At the PBEsol ΔSCF on r2SCAN+rVV10 geometries level, an Al atom (bonded to C) of gaseous methylaluminium (AlMe) (single molecule in vacuum) (remark: its lab check passed, but lacked some of these elements) shows an aluminum 2p3/2 core-electron binding energy shift (ΔCEBE) from Al bonded to 3 Cl in gaseous AlCl3 of -1.50 eV.
According to r2SCAN ΔSCF on r2SCAN+rVV10 geometries, a surface Al atom (bonded to 6 Ru and 4 Al, and to F of the adsorbate; level with the adsorbate-free surface's top heavy atom) beside intact adsorbed BF3 on bare RuAl(110) (coverage 1.00 per nm²) (remark: its lab check passed, but had no case like this) has an aluminum 2p3/2 core-electron binding energy shift (ΔCEBE) from the same level in the substrate of 0.69 eV, an initial-state component of the Al 2p3/2 binding energy shift with respect to the substrate line of 0.81 eV and an Al 2p3/2 core-level shift from the substrate line (final-state part only) of -0.12 eV.
At the r2SCAN ΔSCF on r2SCAN+rVV10 geometries level, a surface Al atom (bonded to 6 Ni and 4 Al, and to Mg of the adsorbate; 0.1 Å below the adsorbate-free surface's top heavy atom) beside intact adsorbed MgCp2 on bare NiAl(110) (coverage 1.08 per nm²) (remark: its lab check passed, but had no case like this; partly dissociated, with a bond stretched by over 18%) shows an aluminum 2p3/2 core-electron binding energy shift (ΔCEBE) from the same level in the substrate of -0.15 eV, an initial-state component of the Al 2p3/2 binding energy shift with respect to the substrate line of 0.07 eV and an Al 2p3/2 core-level shift from the substrate line (final-state part only) of -0.22 eV.
According to HSE06 ΔSCF on r2SCAN+rVV10 geometries, an Al atom (bonded to 3 Cl, and to O of the surface) of intact adsorbed AlCl3 on hydroxylated α-Al2O3(0001), with 15.3 bridging OH per nm² (coverage 0.73 per nm²) (remark: not checked against measurements) has an aluminum 2p3/2 core-electron binding energy shift (ΔCEBE) from Al bonded to 3 Cl in gaseous AlCl3 of -3.07 eV.
At the HSE06 ΔSCF on r2SCAN+rVV10 geometries level, an Al atom (bonded to 3 Cl, and to 3 O of the surface) of intact adsorbed AlCl3 on 4H-SiC(0001), with one OH on each top Si atom (coverage 1.02 per nm²) (remark: not checked against measurements; an idealized termination) shows an aluminum 2p3/2 core-electron binding energy shift (ΔCEBE) from Al bonded to 3 Cl in gaseous AlCl3 of -2.89 eV.
According to r2SCAN ΔSCF on r2SCAN+rVV10 geometries, a surface Al atom (bonded to 3 N, and to Cl of the adsorbate; 0.1 Å above the adsorbate-free surface's top heavy atom) beside reacted HCl (split into Cl (on Al) and H (on N)) on clean AlN(10-10) surface (adsorbate coverage of 1.08 per nm²) (remark: its lab check passed, but had no case like this; other products may be lower) has an aluminum 2p3/2 core-electron binding energy shift (ΔCEBE) from the same level in the substrate of 0.80 eV, an initial-state component of the Al 2p3/2 binding energy shift with respect to the substrate line of 0.56 eV and an Al 2p3/2 core-level shift from the substrate line (final-state part only) of 0.24 eV.
At the RPBE ΔSCF on r2SCAN+rVV10 geometries level, an Al atom (in C4H10AlO; bonded to O and C, and to 2 Ru of the surface) of reacted AlMe2(OiPr) (split into C4H10AlO (on Ru) and CH3 (on Ru)) on bare Ru(0001) surface (adsorbate coverage of 0.99 per nm²) (remark: not checked against measurements; other products may be lower) shows a core-level Al 2p3/2 binding-energy shift (relative to Al bonded to O and 2 C in gaseous AlMe2(OiPr), after adding the adsorbate-free surface's work function) of -1.92 eV.
According to PBEsol ΔSCF on r2SCAN+rVV10 geometries, an Al atom (bonded to 3 C, and to O of the surface) of intact adsorbed AlEt3 on dimerized Si(100) (2×1) fully covered by OH/H pairs, one per dimer, with the OH groups in line along one side of the row (adsorbate coverage of 0.85 per nm²) (remark: not checked against measurements) has a binding-energy shift of the Al 2p3/2 photoelectron peak relative to the Al site with 3 Al–C bonds in the gas-phase AlEt3 precursor of -2.45 eV.